formula	symmetry	method	average volume per atom [A^3/atom]
tetragonal YSc2InN	No. 123	AM05	18.9